According to PBEsol, Cr3Fe3Sn2 [#187] has a formation energy per atom of 0.16 eV per atom.
According to r2SCAN, Li5Cl4Br [I4/mmm] has a formation energy per atom of -2.02 eV per atom.
According to SevenNet-0 (machine-learned potential), wolframite indium tantalate has a formation energy per atom of -2.39 eV per atom.
According to PBE, Li4AgCuAs2 [#160] has a formation energy per atom of -0.47 eV per atom.